DFT results

HSE06 gives Br1 C1 Nb1 [Pmmn] a calculated band gap of 0.00 eV.
r²SCAN gives YNbGe [P4/nmm] a V/N of 21.2 Å³/atom.